Simulation summary

compound & case & functional & remark & shortest pseudocubic lattice parameter [Å] & intermediate edge length of the pseudocubic cell [Å] & longest edge of the pseudocubic cell [Å] \\
\hline
monoclinic (P21/c) ZrO2 where La occupies 3.12% of the cation sites and F occupies 1.56% of the anion sites & zero stress, one Zr31LaO63F special quasirandom structure (SQS) & r2SCAN+rVV10 & not checked against measurements & 5.156 & 5.249 & 5.304 \\
polar orthorhombic (Pca21) Hf0.5Zr0.5O2 with Ti on 6.25% of the cation sites & clamped to the polar phase's (111) plane at -2% biaxial strain, in its own lowest orientation, one quasi-random Hf15Zr15Ti2O64 cell & DFT (LDA) & not checked against measurements & 4.948 & 4.958 & 5.140 \\
antipolar Pbca polymorph of Hf0.5Zr0.5O2 co-substituted with yttrium (12.5% of metal sites) and cerium (6.25% of metal sites) and compensated by oxygen vacancies (3.12% of oxygen sites) & zero stress, one Hf13Zr13Y4Ce2O62 special quasirandom structure (SQS) & r2SCAN+rVV10 & - & 5.097 & 5.144 & 5.270 \\
monoclinic (P21/c) ZrO2 with Ca on 3.12% of the cation sites, compensating vacancies on 1.56% of the O sites and uncompensated vacancies on 3.12% of the O sites & stress-free, one quasi-random Zr31CaO61 cell & hybrid DFT (HSE06) & not checked against measurements; only r2SCAN+rVV10 found the lowest electronic state & 5.150 & 5.198 & 5.322 \\
ZrO2 in the tetragonal P42/nmc structure with Bi replacing 6.25% of the cations, charge-balanced by vacancies on 1.56% of the O sites & zero stress, one Zr30Bi2O63 special quasirandom structure (SQS) & DFT (r2SCAN) & not checked against measurements & 5.121 & 5.124 & 5.258 \\
monoclinic (P21/c) Hf0.5Zr0.5O2 with Mn on 6.25% of the cation sites and compensating vacancies on 3.12% of the O sites & stress-free, one quasi-random Hf15Zr15Mn2O62 cell & DFT (LDA) & not checked against measurements & 5.076 & 5.146 & 5.234 \\
P42/nmc Hf0.5Zr0.5O2 containing 6.25 cation% Gd, 3.12 cation% Ti and compensating vacancies on 1.56% of O sites & zero stress, one Zr15Hf14Gd2TiO63 special quasirandom structure (SQS) & DFT (r2SCAN) & not checked against measurements & 5.098 & 5.099 & 5.192 \\
cerium-doped HfO2, monoclinic P21/c polymorph, 6.25% cation-site doping & zero stress, one Hf30Ce2O64 special quasirandom structure (SQS) & r2SCAN+rVV10 & - & 5.121 & 5.206 & 5.288 \\
ZrO2 in the monoclinic P21/c structure, Al content 6.25% of cation sites, oxygen-vacancy content 1.56% compensating and 1.56% uncompensated, per oxygen site & zero stress, one Zr30Al2O62 special quasirandom structure (SQS) & r2SCAN+rVV10 & not checked against measurements & 5.133 & 5.182 & 5.290 \\
polar Pca2₁ phase of ZrO2 with 6.25 cat.% Y and 6.25 cat.% Nb & epitaxial constraint: polar phase (001), biaxial strain -2%, orientation of lowest energy for this phase, 1 SQS, Zr28Y2Nb2O64 & DFT (r2SCAN) & not checked against measurements & 4.979 & 5.187 & 5.311 \\
tetragonal (P42/nmc) Hf0.5Zr0.5O2 co-doped with 3.12 at.% Lu and 3.12 at.% Ta (cation basis) & zero stress, one Hf15Zr15LuTaO64 special quasirandom structure (SQS) & DFT (r2SCAN) & not checked against measurements & 5.078 & 5.079 & 5.221 \\
tetragonal (P42/nmc) ZrO2 co-doped with 3.12 at.% Sc and 3.12 at.% V (cation basis) & zero stress, one Zr30ScVO64 special quasirandom structure (SQS) & DFT (r2SCAN) & not checked against measurements & 5.089 & 5.091 & 5.219 \\
antipolar o-ZrO2 (Pbca) with Ge substituted at 6.25% of the cation sites & epitaxial constraint: polar phase (001), biaxial strain 0%, orientation of lowest energy for this phase, 1 SQS, Zr30Ge2O64 & DFT (r2SCAN) & not checked against measurements & 5.015 & 5.053 & 5.318 \\
tetragonal (P42/nmc) ZrO2 with Sr on 6.25% of the cation sites and compensating vacancies on 3.12% of the O sites & clamped to the polar phase's (111) plane at 0% biaxial strain, in its own lowest orientation, one quasi-random Zr30Sr2O62 cell & DFT (r2SCAN) & not checked against measurements & 5.113 & 5.145 & 5.221 \\
antipolar orthorhombic (Pbca) ZrO2 with Gd on 12.5% of the cation sites, Si on 6.25% of the cation sites and compensating vacancies on 3.12% of the O sites & stress-free, one quasi-random Zr26Gd4Si2O62 cell & r2SCAN+rVV10 & not checked against measurements & 5.079 & 5.132 & 5.264 \\
tetragonal (P42/nmc) HfO2 doped with 9.38 at.% Ti (cation basis) & zero stress, one Hf29Ti3O64 special quasirandom structure (SQS) & DFT (LDA) & not checked against measurements; the tetragonal cell is distorted, and is tetragonal only on average & 4.988 & 5.005 & 5.121 \\